Calculated properties

Calculations on La$_{2}$Zn$_{2}$AsSbO$_{2}$ (space group P4mm, no. 99) (+2.4% (001) biaxial strain) with GAM yield an E$_{strain}$ of 7.954 meV per atom and a mean in-plane stress σ$_{∥}$ (positive = tensile) of 2.710 GPa.
Calculations on AlN (-1.2% (10$\bar{1}$0) biaxial strain) with PBEsol+D3(BJ) yield an E$_{strain}$ of 3.882 meV per atom and a mean in-plane stress σ$_{∥}$ (positive = tensile) of -4.839 GPa.
Calculations on ZnGeO$_{3}$ (space group Amm2, no. 38) (+3% uniaxial strain parallel to [010]) with SevenNet-l3i5 (machine-learned potential) yield an E$_{strain}$ of 7.601 meV per atom and a uniaxial normal stress (compression negative) of 5.546 GPa.
With PBEsol+D4, we obtain for MgSe (space group P4$_{2}$/mnm, no. 136) (+0.8% (100) biaxial strain) an E$_{strain}$ of -1.428 meV per atom and a mean in-plane stress σ$_{∥}$ (positive = tensile) of -0.366 GPa.
With PBEsol, we obtain for Pb3CdS2Se2 (space group R3m) (+2.4% shear strain between [11-20] and [1-100]) an E$_{strain}$ of 1.004 meV per atom and a σ$_{shear}$ of 0.529 GPa.
Calculations on CuIn (space group P63/mmc) (+3% uniaxial strain along [1-100]) with MACE-MPA-0 (machine-learned potential) yield an E$_{strain}$ of 0.794 meV per atom and a uniaxial normal stress (compression negative) of 0.366 GPa.
With r2SCAN+D3(BJ), we obtain for AlGaSnI6 (space group R3) (+0.5% uniaxial strain along [1-100]) an E$_{strain}$ of 0.056 meV per atom and a uniaxial normal stress (compression negative) of 0.089 GPa.
With PBEsol, we obtain for ScAlCO (space group P6$_{3}$mc, no. 186) (+1.6% axial strain along [1$\bar{1}$00] at fixed cross-section) an E$_{strain}$ of 2.974 meV per atom and a uniaxial normal stress (compression negative) of 5.351 GPa.
With EAM (force field), we obtain for Ti$_{3}$Co$_{2}$Cu (space group P4/mmm, no. 123) (-3% (001) biaxial strain) an E$_{strain}$ of 0.578 meV per atom and a mean in-plane stress σ$_{∥}$ (positive = tensile) of -0.279 GPa.
Calculations on CsRbAgSb (space group Ama2, no. 40) ((001) biaxial strain, ε$_{∥}$ = +3%, ε$_{⊥}$ = 0) with PBEsol yield an E$_{strain}$ of 8.094 meV per atom and a mean in-plane stress σ$_{∥}$ (positive = tensile) of 1.046 GPa.
With PET-MAD-S 1.6+D3(BJ) (machine-learned potential), we obtain for monoclinic AlNbO$_{4}$ ((001) biaxial strain, ε$_{∥}$ = +2%, ε$_{⊥}$ = 0) an E$_{strain}$ of 12.47 meV per atom and a mean in-plane stress σ$_{∥}$ (positive = tensile) of 8.142 GPa.
With PBEsol, we obtain for GaAl$_{4}$N$_{2}$P$_{3}$ (space group I$\bar{4}$m2, no. 119) (+0.8% (001) biaxial strain) an E$_{strain}$ of 0.894 meV per atom and a mean in-plane stress σ$_{∥}$ (positive = tensile) of 1.166 GPa.